Simulation summary

Task: estimate the r2SCAN on HSE06 geometries result for C_i in monoclinic HfO2 (P2_1/c) (charge +3, spin 1/2, about C1 symmetry, nucleus: O with 4 Hf at 2.10 to 2.29 Å, 2.44 Å from the atom with the most spin) (remark: this charge is never the stable one).
Answer: quadrupole coupling eQVzz/h of ¹⁷O -1.24 MHz and net spin on the atom (in its Voronoi cell) 0.044 electrons

Q: What does r2SCAN on HSE06 geometries give for the C_O-C_O complex in quartz (SiO2) (P3_221) (charge +1, spin 1/2, about C1 symmetry, nucleus: O with 2 Si at 1.59 to 1.62 Å, 3.78 Å from the atom with the most spin) (remark: this charge is never the stable one)?
A: The quadrupole coupling eQVzz/h of ¹⁷O is -5.10 MHz and the net spin on the atom (in its Voronoi cell) is 0.013 electrons.